Calculated properties

Task: estimate the r²SCAN+rVV10 result for trisilylamine adsorbed on fluorinated bixbyite Y2O3(111), with 3.1 bridging F per nm² (coverage 0.52 per nm², intact).
Answer: shortest N-Y bond length between adsorbate and surface 2.67 Å, shortest H-Y bond length between adsorbate and surface 2.31 Å, shortest Si-O bond length between adsorbate and surface 1.69 Å, largest adsorption-induced change in Si-H bond length 0.150 Å and largest adsorption-induced change in Si-N bond length 0.063 Å